Computed values

With transition-state theory on RPBE//r2SCAN+rVV10, we obtain for the reaction O-AlMe(OiPr)* + H → O-AlMe(OCMe2)* + H2 (hydrogen abstraction by a radical; following O-H* + AlMe2(OiPr) → O-AlMe(OiPr)* + CH4; the grafted Al is bonded to one O and one OH of the surface) on α-cristobalite SiO2(101) with 4.9 single silanols per nm² (1.63 nm² cell) (remark: not checked against measurements) a lg(r/s⁻¹) per free surface site, gas → TS, 1 Torr, 100 °C of 5.2, a lg(r/s⁻¹) per free surface site, gas → TS, 1 Torr, 200 °C of 5.2, a lg(r/s⁻¹) per free surface site, gas → TS, 1 Torr, 300 °C of 5.3 and a lg(r/s⁻¹) per free surface site, gas → TS, 1 Torr, 400 °C of 5.3.
Calculations on the etch step (*Si)2SiCl2 + HCl(g) → (*Si)SiCl3 + *SiH (HCl breaking the Si-Si back bond; once the site has reacted with 1 HCl) on Si(100)-(2×1) passivated with one H per dimer atom (two per dimer) (A = 1.18 nm² per surface cell) with transition-state theory on rev-vdW-DF2//r2SCAN+rVV10 (remark: r2SCAN+rVV10 missed its lab check on barriers; a higher saddle may lie on the way; a lower path may exist; other bonds change too) yield a log10 of the pseudo-first-order rate constant in s⁻¹ per free site, from the gas at 1 Torr and 25 °C of -22.8, a log10 of the pseudo-first-order rate constant in s⁻¹ per free site, from the gas at 1 Torr and 250 °C of -11.7, a log10 of the pseudo-first-order rate constant in s⁻¹ per free site, from the gas at 1 Torr and 600 °C of -5.7, a log10(k/s⁻¹) from the adsorbed state at 25 °C of -16.4 and a log10(k/s⁻¹) from the adsorbed state at 250 °C of -4.3.
Calculations on the reaction SiH3CH3(g) → SiH2CH3* + H* (dissociative adsorption) at the two atoms of one dimer (bare Si and bare Si) on clean Si0.5Ge0.5(001)-(2×1) (lateral cell area of 2.46 nm²) with transition-state theory on r2SCAN+rVV10 (remark: this method missed its lab check on barriers; one random arrangement of the alloy) yield a lg(r/s⁻¹) per free surface site, gas → TS, 1 Torr, 400 °C of 3.4, a lg(r/s⁻¹) per free surface site, gas → TS, 1 Torr, 600 °C of 3.1, a lg(r/s⁻¹) per free surface site, gas → TS, 1 Torr, 800 °C of 3.0, a lg(r/s⁻¹) per free surface site, gas → TS, 1 Torr, 1000 °C of 2.9, a log10(k/s⁻¹) from the adsorbed state at 400 °C of 10.4 and a log10(k/s⁻¹) from the adsorbed state at 600 °C of 10.8.
Calculations on the etch step (*Ge)2(*GeCl)GeCl + MeOH(g) → (*Ge)2(*GeCl)Ge(OCH3) + HCl(g) (MeOH replacing Cl) on Ge(100)(2×1) with two Cl atoms per dimer (one on each Ge) (1.28 nm² slab model) with transition-state theory on HSE06-D3(BJ)//r2SCAN+rVV10 with a CCSD(T) cluster correction (remark: r2SCAN+rVV10 missed its lab check on barriers; the products lie above the transition state; the saddle may be that of another motion) yield a common logarithm of the rate in s⁻¹ per empty site for crossing the barrier from the gas at 1 Torr and 25 °C of -4.4, a common logarithm of the rate in s⁻¹ per empty site for crossing the barrier from the gas at 1 Torr and 250 °C of -2.0, a common logarithm of the rate in s⁻¹ per empty site for crossing the barrier from the gas at 1 Torr and 600 °C of -0.6, a log10(k/s⁻¹) for barrier crossing from the adsorbed state at 25 °C of 2.7, a log10(k/s⁻¹) for barrier crossing from the adsorbed state at 250 °C of 6.7 and a log10(k/s⁻¹) for barrier crossing from the adsorbed state at 600 °C of 8.9.
With transition-state theory on rev-vdW-DF2//r2SCAN+rVV10, we obtain for the reaction SiH2Cl2(g) + H* → SiH2Cl* + HCl(g) (exchange with a surface group; the two bonds swap partners) at a surface Si atom at a step's edge on H-covered 4H-SiC(000-1) with bilayer steps (2.62 nm² cell) (remark: not checked against measurements; a higher saddle may lie on the way) a lg(r/s⁻¹) per free surface site, gas → TS, 1 Torr, 1100 °C of -4.7, a lg(r/s⁻¹) per free surface site, gas → TS, 1 Torr, 1350 °C of -3.5 and a lg(r/s⁻¹) per free surface site, gas → TS, 1 Torr, 1600 °C of -2.6.
With transition-state theory on RPBE//r2SCAN+rVV10, we obtain for the etch step (*N)2SiF2 + HCl(g) → (*N)SiClF2 + *NH (HCl breaking the Si-N back bond; once the site has reacted with 1 HF) on amorphous Si3N4 with 4.3 NH2 and 4.3 NH per nm² (at the Si that starts bonded to F at 1.59, F at 1.61, N at 1.73 and N at 1.75 Å, whose 1.73 Å bond breaks, 1.16 nm² cell) (remark: r2SCAN+rVV10 missed its lab check on barriers; its edge-sharing tetrahedra may be unusually reactive; one patch of a glass that a learned potential made; one site of one small amorphous model; the surface is metastable, as it has a lower form) a common logarithm of the rate in s⁻¹ per empty site for crossing the barrier from the gas at 1 Torr and 25 °C of -24.7, a common logarithm of the rate in s⁻¹ per empty site for crossing the barrier from the gas at 1 Torr and 250 °C of -13.3 and a common logarithm of the rate in s⁻¹ per empty site for crossing the barrier from the gas at 1 Torr and 600 °C of -7.1.
Calculations on the reaction Mo(CO)6 → Mo(CO)5* + CO (neutral ligand's displacement) on m-HfO2(-111) surface with mixed hydroxylation, 2.3 bridging and 2.3 terminal OH per nm² (lateral cell area of 1.31 nm²) with transition-state theory on ωB97M-V//r2SCAN+rVV10 (remark: not checked against measurements; the barrier may be largely the molecule's release from another site) yield a lg(r/s⁻¹) per free surface site, gas → TS, 1 Torr, 100 °C of -4.4, a lg(r/s⁻¹) per free surface site, gas → TS, 1 Torr, 200 °C of -3.4, a lg(r/s⁻¹) per free surface site, gas → TS, 1 Torr, 300 °C of -2.7 and a lg(r/s⁻¹) per free surface site, gas → TS, 1 Torr, 400 °C of -2.2.
With transition-state theory on rev-vdW-DF2//r2SCAN+rVV10, we obtain for the reaction SiH4(g) → SiH3* + H* (dissociative adsorption; SiH3 goes to the As atom and H to the Al atom) at two bonded surface atoms (bare Al and bare As) on clean AlAs(110) (1.36 nm² cell) (remark: r2SCAN+rVV10 missed its lab check on barriers) a log_10 r for barrier crossing from the gas phase (r in s⁻¹ per unoccupied site, p = 1 Torr, T = 400 °C) of -1.1, a log_10 r for barrier crossing from the gas phase (r in s⁻¹ per unoccupied site, p = 1 Torr, T = 550 °C) of -0.5, a log_10 r for barrier crossing from the gas phase (r in s⁻¹ per unoccupied site, p = 1 Torr, T = 700 °C) of 0.0, a log10(k/s⁻¹) from the adsorbed state at 400 °C of 5.6, a log10(k/s⁻¹) from the adsorbed state at 550 °C of 6.6 and a log10(k/s⁻¹) from the adsorbed state at 700 °C of 7.3.